DFT results

compound & symmetry & case & method & remark & result \\
\hline
bixbyite indium oxide & - & As$_{i}$ diffusion, charge state +3 & RPA+ on r²SCAN's orbitals & this method missed its lab check & migration barrier (in all three dimensions) 1.63 eV \\
Nb$_{2}$Ba$_{2}$O$_{7}$ & Cmc2$_{1}$, No. 36 & migration of the barium vacancy, ion charge: 2, path: the easiest & HSE06 on a learned potential's paths & - & migration barrier 1.25 eV \\
BN & P63/mmc & Ge migration by the interstitial mechanism, hexagonal, charge +2 & r²SCAN & - & migration barrier (within the (0 0 1) plane) 0.54 eV \\
SiO2 & - & Br migration by the interstitial mechanism, α-quartz, charge +1 & RPA+ on r²SCAN's orbitals & this method missed its lab check & migration barrier (along [0 0 1]) 0.46 eV \\